{"compound": "V_O–N pair near the monoclinic HfO2(001)/amorphous SiO2 heterointerface", "system": "1.5 Å into the monoclinic HfO2 from interface 1", "method": "HSE06", "remark": "one site in one model; shallow levels aren't counted; the defect moves or rebonds away from this site; includes a wider rearrangement of the stack; a more oxidized form may be more stable", "stable charge with the Fermi level at the VBM of monoclinic HfO2 [e]": 5, "stable charge with the Fermi level at the CBM of monoclinic HfO2 [e]": -1}